Simulation summary

interstitial H near the interface of orthorhombic HfO2(100) on amorphous Al2O3, 6.3 Å into the orthorhombic HfO2 from interface 2, bonded to 1 O at charge +1, bonded to 2 Hf at charge -1, Fermi level at the VBM of orthorhombic HfO2, against H2 molecules by DFT (r2SCAN) (remark: one site in one model; not checked against measurements) => defect formation energy E_f for q = -1 4.43 eV
baddeleyite-type hafnium(IV) oxide, Se-on-O substitution, S = 1/2 center of charge +1 and roughly C1 symmetry, on the O site coordinated by 3 Hf at 2.08 Å on average by DD-PBE0 on HSE06 geometries (remark: this charge is never the stable one) => total net spin on hafnium atoms 0.04 electrons, total net spin on oxygen atoms 0.42 electrons, total net spin on selenium atoms 0.54 electrons
AlF3, recoiling F atom, α-AlF3 structure, bonded to 2 Al, 176-atom cell at 0 K, kicked about 3° off the line of one of its bonds, towards that neighbour, 3° from pointing at a bonded neighbour, 124° from the c axis, on a line that passes 0.1 Å from the Al atom 1.8 Å ahead by r²SCAN molecular dynamics => maximum PKA displacement at a recoil energy of 61.6 eV 1.01 angstrom
amorphous InGaZnO4 surface with OH at an areal density of 6.9 nm⁻², Sn atom (in C5H14NOSn; bonded to O, C and N, and to 2 O of the surface) of the adsorbed product of the step O-Sn(iPr)(NMe2)2* + H2O → O-Sn(iPr)(NMe2)(OH)* + HNMe2 (earlier: Sn(iPr)(NMe2)3 binds at O-H and loses NMe2 as HNMe2), at a coverage of 0.86/nm² by r²SCAN ΔSCF on r²SCAN+rVV10 geometries (remark: not checked against measurements; one small patch, and a learned potential made the glass; the surface is metastable, as it has a lower form; the product may have lower forms) => core-level Sn 3d5/2 binding-energy shift (relative to Sn bonded to 3 N and C in gaseous Sn(iPr)(NMe2)3) -0.13 eV, initial-state part of the Sn 3d5/2 shift (relative to Sn bonded to 3 N and C in gaseous Sn(iPr)(NMe2)3) 0.64 eV, final-state (screening) part of the Sn 3d5/2 shift (relative to Sn bonded to 3 N and C in gaseous Sn(iPr)(NMe2)3) -0.77 eV
WC (P-6m2), Ir migration by the vacancy mechanism, on W's site, paired with a vacancy of W by optB86b-vdW on r²SCAN geometries (remark: the same calculation in r2SCAN missed its lab check) => extrinsic diffusion activation energy (fixed vacancy concentration) 3.54 eV
gaseous Al(EtCp)Me2, name: (ethylcyclopentadienyl)dimethylaluminium by G0W0@ωB97X-D3(BJ)//ωB97X-D3(BJ) => binding energy of occupied level 1, counted from the highest, with levels of like energy grouped 8.1 eV
Al6 cluster adsorbed on clean RuO2(110), lowest-energy geometry found, no chemical reaction with the support by r²SCAN+rVV10 (remark: this method missed its lab check; a larger cell may hold a lower, longer shape; rests on an intact structure that is metastable against reacting with the surface; the slab's magnetism may be an artefact) => E_b = [n E_adatom/slab − E_cluster/slab − (n − 1) E_slab]/n -0.04 eV, E_detach (one atom to an isolated adatom) -0.23 eV, formation energy per atom relative to the bulk metal -1.17 eV, average binding energy per atom of the supported cluster, free-atom reference (positive = bound) 4.91 eV, fragmentation energy into adsorbed clusters of 4 and 2 atoms -0.75 eV, fragmentation energy into adsorbed clusters of 3 and 3 atoms 0.05 eV
wurtzite AlN (P63mc), vanadium (V, which isn't a vacancy) on Al's site, charge +1, spin 1/2, about Cs symmetry, nucleus: Al with 4 N at 1.87 to 1.92 Å, 3.15 Å from the atom with the most spin, mean of 2 alike by hybrid DFT (HSE06) (remark: sensitive to the k-mesh; the isotropic part lacks core polarization) => principal ²⁷Al hyperfine coupling of smallest magnitude 10.8 MHz, intermediate-magnitude principal value of the ²⁷Al hyperfine tensor 11.3 MHz, principal ²⁷Al hyperfine coupling of largest magnitude 14.8 MHz
α-cristobalite SiO2(101) with 4.9 single silanols per nm², band of the C-C stretch of CH3 bonded to C (mixed with the rock of CH3 bonded to C; the higher in wavenumber of 2 such; one mode per cell) at the reacting site after the step O-HfCl3* + iPrOH → O-HfCl2(OiPr)* + HCl (earlier: HfCl4 binds at O-H and loses Cl as HCl), 1.6 nm² cell by r²SCAN+rVV10 (remark: not checked against measurements; the product may have lower forms) => infrared intensity I_⊥ (per cell, field perpendicular to the surface plane) 3.1 km/mol
Cl on O's site in amorphous In-Zn oxide (In:Zn = 2:1), at an O site originally bonded to Zn at 1.96 Å, Zn at 2.04 Å, In at 2.13 Å, In at 2.20 Å by hybrid DFT (HSE06) (remark: a learned potential made the glass; not checked against measurements; one site in one model) => reaction energy for filling the oxygen vacancy with ½Cl2 (charge state +2 → +1, Fermi level at the CBM, negative if favorable) -1.34 eV
β-gallium sesquioxide, Ir-on-Ga substitution, charge +2, spin 1, on the Ga site with 6 O at a mean 2.00 Å, about Cs symmetry, nucleus: Ir with 6 O at 1.91 to 2.01 Å, part of the defect and with the most spin by hybrid DFT (HSE06) (remark: transition-metal guests' couplings missed their lab check; much of the isotropic part may be the PAW potential's error; the PAW potential made test molecules' isotropic parts too large; the orbital term is left out, and may be large; the isotropic part lacks core polarization; in a test radical the isotropic part was over 25% off the all-electron value) => ¹⁹³Ir isotropic hyperfine coupling constant A_iso -76.6 MHz
HfZrO4 (hafnium zirconate) (Pc), Ti-on-Hf substitution complexed with an Al-on-Zr substitution, polar orthorhombic phase, Hf and Zr in alternate (001) planes, charge 0, spin 1/2, about C1 symmetry, nucleus: Zr with 7 O at 2.03 to 2.46 Å, 2.46 Å from the atom with the most spin by PBEsol on HSE06 geometries (remark: a lower, rearranged state exists; the isotropic part is numerically unsure by about 3 MHz; the isotropic part lacks core polarization) => isotropic component of the ⁹¹Zr hyperfine tensor 5.22 MHz
oxidation of the Si–Ge bond in SiH(GeH3)(OH)-GeH3 (a cluster model of SiGe) by aqueous H2O2 in the presence of HF, 3 more explicit waters, c(etchant) = 1 mol/L, etchant preassembled, oxidation in multiple steps by r²SCAN-D4/SMD//B3LYP-D4 (remark: this method missed its lab check; ωB97M-V's barriers for Ge and SiGe are far above those from measured etch rates) => overall free-energy barrier ΔG‡ (25 °C, largest climb from the reactants or any earlier minimum) 57.8 kJ/mol, log10(k_Eyring/s⁻¹) per bond at 25 °C with 1 mol/L pre-associated etchant 2.7
reaction Ni(iPr-dad)2* → Ni(CH3CH(CH3)NCHCHNC(CH3)CH3)(iPr-dad)* + H* on Al/Ni-terminated NiAl(110) precovered with 0.6 iPr-dad per nm², 1.64 nm² cell, iPr-dad: 1,4-diisopropyl-1,4-diazabutadiene by harmonic transition-state theory on RPBE//rev-vdW-DF2 (remark: any barrier to entering the layer is left out; may be too fast, as any rise to the separated fragments isn't counted) => log10(reaction probability per collision from the gas) at 300 °C, site blocking by the layer ignored -24.3
P21/c monoclinic phase of HfO2 with Sc dopants on 12.5% of cation sites and Mo co-dopants on 6.25%, stress-free, Hf26Sc4Mo2O64 SQS supercell, one configuration by DFT-PBEsol (remark: not checked against measurements) => smallest pseudocubic lattice constant 5.078 angstrom, intermediate edge length of the pseudocubic cell 5.162 angstrom, longest pseudocubic lattice constant 5.249 angstrom
bilayer of a-Al2O3 on top of a-In3GaZn2O8, Al atom (bonded to 4 O at 1.74 to 1.84 Å; 2.1 Å from the defect's centre; 5.0 Å into the amorphous Al2O3 from the interface) at an O vacancy (charge 0; 5.2 Å into the amorphous Al2O3 from the interface) in a stack by r²SCAN ΔSCF on HSE06 geometries (remark: atoms' shifts narrowly missed their lab check; one small model of the interface; the frozen core made Al's shifts 12% off in test molecules) => ΔBE(Al 2p) vs. the interior mean of defect-free amorphous Al2O3 -0.39 eV
removal of PF3 from gaseous Fe(CO)4(PF3) to leave Fe(CO)4 by ωB97M-V//ωB97X-D3(BJ) (remark: not checked against measurements; the double hybrid and the other functionals disagree; a ground state's spin is unsure) => bond dissociation energy at 0 K 1.41 eV
ferroelectric o-phase (Pca21) HfO2 (001) layer between two grounded Ti-terminated TiN (111) contacts, 8 cation planes thick, rock-salt TiN strained to fit the film, abrupt single-domain model, polarization counted from cubic fluorite, with 1/2 O removed and 1/2 N added for each outermost cation at its top interface, polarized toward the top interface by spin-polarized r²SCAN+rVV10 on geometries relaxed without spin (remark: the same calculation in HSE06 missed its lab check; a band edge is near the Fermi level in r2SCAN+rVV10, so carriers may spill into the film; electrons in the film probably pin an interface's barrier) => n-type SBH (polarization away from the interface) 1.00 eV, n-type Schottky barrier with polarisation pointing towards the interface 0.25 eV, φ_Bp at the interface where P points from the electrode into the film 3.92 eV, p-type Schottky barrier with polarisation pointing towards the interface 4.68 eV
CH3CH2I on the (0001) surface of ruthenium precovered with 11.8 fluorine atoms per nm², surface cell area 1.02 nm² by rev-vdW-DF2 => adsorbate net charge from Bader charge analysis 0.56 e, work function shift upon adsorption -1.30 eV, maximum harmonic vibrational wavenumber of the adsorbate 3122 cm^-1
wurtzite ZnO (P63mc), Cu on Zn's site next to a vacancy of O, net spin 1 μB at charge +2 and 0 μB at charge +1 by HISS (remark: such values missed their lab check) => E_rel (q = +2, from the q = +1 geometry) 0.98 eV, S (q = +2, from the q = +1 geometry) 25, accepting-mode phonon energy ħΩ for charge state +2, along the +2/+1 configuration coordinate 35 meV, E_rel (q = +1, from the q = +2 geometry) 0.93 eV, S (q = +1, from the q = +2 geometry) 25, accepting-mode phonon energy ħΩ for charge state +1, along the +2/+1 configuration coordinate 32 meV
bilayer of a-Al2O3 on top of a-InGa3Zn2O8, O atom (bonded to 2 Al at 1.73 to 1.75 Å with an angle of 98°; 1.6 Å from the defect's centre; 2.7 Å into the amorphous Al2O3 from the interface) at an O vacancy (charge +2; 1.2 Å into the amorphous Al2O3 from the interface) in a stack by HSE06 ΔSCF (remark: atoms' shifts narrowly missed their lab check; one small model of the interface; includes a wider rearrangement of the stack; atoms move off their sites) => XPS binding-energy shift of O 1s from the same atom's defect-free value 0.73 eV
the gas-phase abstraction Ti(N(CH3)2)2Cl2 + SiCl3 → Ti(N(CH3)2)2Cl + SiCl4 by transition-state theory with Eckart tunneling on r²SCAN-D4//ωB97X-D3(BJ) (remark: not checked against measurements; overstated, as the saddle lies below the reactants) => base-10 logarithm of the limiting high-pressure rate constant k_∞ in cm³ molecule⁻¹ s⁻¹ at 100 °C -18.0, base-10 logarithm of the limiting high-pressure rate constant k_∞ in cm³ molecule⁻¹ s⁻¹ at 200 °C -17.7, base-10 logarithm of the limiting high-pressure rate constant k_∞ in cm³ molecule⁻¹ s⁻¹ at 300 °C -17.5, base-10 logarithm of the limiting high-pressure rate constant k_∞ in cm³ molecule⁻¹ s⁻¹ at 400 °C -17.3
hafnon (hafnium(IV) silicate), Si antisite on the Hf site complexed with a P-on-Si substitution, charge 0, spin 1/2, about C1 symmetry, nucleus: O with 2 Si at 1.66 to 1.78 Å and 1 Hf at 2.36 Å, 1.78 Å from the atom with the most spin by r²SCAN on HSE06 geometries (remark: in a test radical the isotropic part was over 25% off the all-electron value) => ¹⁷O hyperfine coupling (A_xx + A_yy + A_zz)/3 -99.1 MHz, anisotropic part b of the ¹⁷O hyperfine interaction (A∥ = a_iso + 2b) -7.74 MHz
zircon-type ZrSiO4, Rh-on-Zr substitution by hybrid DFT (HSE06) => d_min(Rh–O), q = -1 1.97 angstrom, rhodium displacement from the lattice site in the -1 charge state 0.47 angstrom, d_min(Rh–O), q = -2 2.21 angstrom, rhodium displacement from the lattice site in the -2 charge state 0.17 angstrom, d_min(Rh–O), q = -3 2.22 angstrom, rhodium displacement from the lattice site in the -3 charge state 0.40 angstrom